Simulation summary

Within optB88-vdW//rev-vdW-DF2, Al(C2H5)Cl(a) → AlCl(a) + C2H5(a), RuAl(110), Al/Ru termination (remark: the same calculation in rev-vdW-DF2 missed its lab check; an earlier saddle may be higher) is found to have an activation barrier from the adsorbed reactant of 0.35 eV.

Within r2SCAN+rVV10//rev-vdW-DF2, the reaction MoH2(EtCp)2* → MoH2(cyclo[C(CH2CH2)CHCHCHCH])(EtCp)* + H* on Mo(110) precovered with 9.1 H per nm² (surface cell area 1.75 nm²) (remark: the same calculation in rev-vdW-DF2 missed its lab check on clean surfaces' barriers; an adsorbate's ring lies on the surface, and has nearly left its metal) is found to have an activation barrier from the adsorbed reactant of 0.95 eV.

Within r2SCAN+rVV10//rev-vdW-DF2, the reaction Cu(P(CH3)3)(Cp)* → Cu(cyclo[CCHCHCHCH])(P(CH3)3)* + H* on Al/Cu-terminated θ-CuAl2(101) (remark: the same calculation in rev-vdW-DF2 missed its lab check; a bond is so stretched that an adsorbate may be little more than its pieces) is found to have an activation barrier from the adsorbed reactant of 1.08 eV.

Within rev-vdW-DF2, the reaction CH2CH(CH)O* → CHCH(CH)O* + H* on Ir(100) (remark: this method missed its lab check) is found to have an activation barrier from the adsorbed reactant of 0.67 eV.

the reaction Si2H6* → 2 SiH3* on Co/Si-terminated CoSi(100) precovered with 2.6 acac per nm² (1.56 nm² cell, acac: acetylacetonate) was studied in rev-vdW-DF2 (remark: this method missed its lab check on clean surfaces' barriers; the surface itself rearranges; the layer rearranges into a higher form than its reference, and a lower one may exist; it may split as it lands; the barrier may be too high, as the path starts above the reactants' lowest state), where its activation barrier from the adsorbed reactant equals 1.26 eV.

Within r2SCAN+rVV10//rev-vdW-DF2, the reaction Hf(CpH)Cl* → HfCl* + CpH* on Hf/N-terminated HfN(100) (remark: the same calculation in rev-vdW-DF2 missed its lab check; DFT didn't follow the whole path) is found to have an activation barrier from the adsorbed reactant of 1.52 eV.

dissociation of adsorbed SiH4 into adsorbed SiH3 and adsorbed H on Si-terminated MnP-type RhSi(011) (axes b < a < c) precovered with 12.6 Si atoms/nm² (surface cell area 1.58 nm²) was studied in optB88-vdW//rev-vdW-DF2 (remark: the same calculation in rev-vdW-DF2 missed its lab check on clean surfaces' barriers; the search may have missed a lower arrangement of the layer), where its activation barrier from the adsorbed reactant equals 0.46 eV, its reverse activation barrier from the separately adsorbed products equals 1.17 eV and its energy of the transition state relative to the gas-phase reactant equals 0.15 eV.

Within rev-vdW-DF2, AlCl2(ads) → AlCl(ads) + Cl(ads) on Al-terminated Ni2Al3(10-11) (remark: this method missed its lab check) is found to have an activation barrier from the adsorbed reactant of 0.18 eV.

Within optB88-vdW//rev-vdW-DF2, the reaction Si3H8* → SiH3SiH2SiH2* + H* on Si-terminated tetragonal MoSi2(112) precovered with 9.7 CO per nm² (1.24 nm² cell) (remark: the same calculation in rev-vdW-DF2 missed its lab check on clean surfaces' barriers; the surface itself rearranges; the layer rearranges into a lower form than its reference; the layer has a lower arrangement that the search missed; counts from the reactant's rearranged layer; the top may be too high, as its layer is in a higher form than the reactant's; may include a further rebuilding of the surface; the top lies below the separated reactants or products) is found to have an activation barrier from the adsorbed reactant of 0.87 eV.

Within optB88-vdW//rev-vdW-DF2, the reaction AlH(iPr-amd)* → Al(iPr-amd)* + H* on Co(0001) (iPr-amd: N,N'-diisopropylacetamidinate) (remark: the same calculation in rev-vdW-DF2 missed its lab check) is found to have an activation barrier from the adsorbed reactant of 0.34 eV.

Within rev-vdW-DF2, the surface reaction cyclo[CH(SiCl3)CHCHCHCH]* → (C5H5)* + SiCl3* over the Si/Ti-terminated (0001) plane of Ti5Si3 (remark: this method missed its lab check; the program warned about an electronic state; only an estimate, as no saddle converged; further bonds break past the saddle) is found to have an activation barrier from the adsorbed reactant of 0.42 eV and an energy of the transition state relative to the gas-phase reactant of -1.88 eV.

SiCl2F(ads) → SiClF(ads) + Cl(ads) on Si-terminated Mo5Si3(110) was studied in RPBE//rev-vdW-DF2, where its activation barrier from the adsorbed reactant equals 0.16 eV.

Within rev-vdW-DF2, the reaction Al(iPr-amd)(C2H5)* → Al(iPr-amd)* + C2H5* on Al/Cu-terminated η2-CuAl(001) (axes b < c < a) (iPr-amd: N,N'-diisopropylacetamidinate) (remark: this method missed its lab check) is found to have an activation barrier from the adsorbed reactant of 1.10 eV.

Within optB88-vdW//rev-vdW-DF2, N2O* → N2* + O*, Rh(111), 2.5 Me-amd nm⁻² precoverage (1.57 nm² cell, Me-amd: N,N'-dimethylacetamidinate) (remark: the same calculation in rev-vdW-DF2 missed its lab check on clean surfaces' barriers) is found to have an activation barrier from the adsorbed reactant of 0.03 eV, a reverse activation barrier from the separately adsorbed products of 2.42 eV and an energy of the transition state relative to the gas-phase reactant of -0.96 eV.

Within rev-vdW-DF2, the reaction AlH3(N(CH3)3)* → AlH2(N(CH3)3)* + H* on Al/Ni-terminated NiAl(110) precovered with 1.2 iPr-dad per nm² (1.64 nm² cell, iPr-dad: 1,4-diisopropyl-1,4-diazabutadiene) (remark: this method missed its lab check on clean surfaces' barriers) is found to have an activation barrier from the adsorbed reactant of 0.07 eV and an energy of the transition state relative to the gas-phase reactant of -1.71 eV.

the reaction Al(CH3CH(CH2)CH3)Cl* → Al(CH3CH(CH2)CH3)* + Cl* on Al-terminated D023-ZrAl3(110) was studied in RPBE//rev-vdW-DF2, where its activation barrier from the adsorbed reactant equals 0.12 eV.

Within rev-vdW-DF2, SiClF2(ads) → SiClF(ads) + F(ads) on CoSi2(110) with mixed Co/Si termination (remark: this method missed its lab check) is found to have an activation barrier from the adsorbed reactant of 0.49 eV.

RuF5* → RuF4* + F* over RuSi(110) in the CsCl structure type, Ru/Si-terminated, carrying 16.5 Ru/nm² (surface cell area 0.97 nm²) was studied in RPBE//rev-vdW-DF2 (remark: the program warned about an electronic state; it may split as it lands), where its activation barrier from the adsorbed reactant equals 0.30 eV.

Within optB88-vdW//rev-vdW-DF2, N2H4* → NH2NH* + H* on Ru(0001) precovered with 2.9 PF3/nm² (surface cell area 1.02 nm²) (remark: the same calculation in rev-vdW-DF2 missed its lab check on clean surfaces' barriers) is found to have an activation barrier from the adsorbed reactant of 1.06 eV, a reverse activation barrier from the separately adsorbed products of 1.57 eV and an energy of the transition state less that on the clean surface, both relative to the gas of -0.18 eV.

the elementary step Ni(CH2CHCH2)2(ads) → Ni(CH2CHCH2)(CH2CHCH)(ads) + H(ads) on Ni-terminated δ-Ni2Si(100) (cell axes b < a < c) at Ni precoverage of 22.9 nm⁻² (surface cell area 1.05 nm²) was studied in r2SCAN+rVV10//rev-vdW-DF2 (remark: the same calculation in rev-vdW-DF2 missed its lab check on clean surfaces' barriers; may include the slab's own magnetism; close to its periodic image, so may depend on the cell's size; an adsorbed state may be short-lived; the program warned about an electronic state), where its activation barrier from the adsorbed reactant equals 0.42 eV.

SiH3F* → SiH2F* + H* on the Ni/Si-terminated NiSi(010) surface (lattice parameters b < a < c) was studied in r2SCAN+rVV10//rev-vdW-DF2 (remark: the same calculation in rev-vdW-DF2 missed its lab check; the barrier may be too low, as DFT didn't follow the whole path), where its activation barrier from the adsorbed reactant equals 0.19 eV and its energy of the transition state relative to the gas-phase reactant equals -0.92 eV.

N(CH3)2* dissociation to CH3NCH2* + H* at the (111) surface of platinum was studied in r2SCAN+rVV10//rev-vdW-DF2 (remark: the same calculation in rev-vdW-DF2 missed its lab check), where its activation barrier from the adsorbed reactant equals 0.45 eV.